Simulation summary

Crystal; Case; Theory; Nearest-neighbor distance from the molecule's Hf to surface Ru [Å]; Nearest-neighbor distance from the molecule's N to surface Ru [Å]; Vertical distance of the precursor's Hf above the undisturbed layer's highest heavy atom [Å]; net charge of the adsorbed molecule by Bader charge analysis [e]
clean Ru(0001); "(cyclopentadienyl)tris(dimethylamido)hafnium adsorbed on a full inhibitor layer of (dimethylamino)trimethylsilane (bound by SiMe3(NMe2) → SiC5H14N* + ½ H2; 1.9 per nm²), less one molecule per cell,, A = 1.57 nm² per cell"; r²SCAN+rVV10; 2.97; 2.19; -1.9; 0.00